At the rev-vdW-DF2 level, SiI4 adsorbed on bare Ru(0001) (coverage 0.99 per nm², reacted: split into Si (on Ru) and 4 × I (on Ru), 4 I-Si bonds opened) shows a shortest Si-Ru bond length between adsorbate and surface of 2.32 Å.